Simulation summary

According to transition-state theory on r2SCAN+rVV10, the reaction O-H* + HfCl4 → O-HfCl3* + HCl at a full inhibitor layer of bis(dimethylamino)dimethylsilane (bound by SiMe2(NMe2)2 + H* → SiC4H12N* + C2H7N; 0.7 per nm²) on methylated amorphous SiO$_2$ with 2.8 × 10¹⁴ Si-CH$_3$/cm² and 1.4 × 10¹⁴ OH/cm² (SiOCH model) (1.45 nm² slab cell, gas phase at 10 Pa) (remark: not checked against measurements; one patch of a glass that a learned potential made; the slab may have a lower form; with estimated vibrations) has a common logarithm of the net per-site reaction rate in s⁻¹ at 150 °C, competition from other reactions ignored of -1.9, a common logarithm of the net per-site reaction rate in s⁻¹ at 250 °C, competition from other reactions ignored of -1.5 and a common logarithm of the net per-site reaction rate in s⁻¹ at 350 °C, competition from other reactions ignored of -1.3.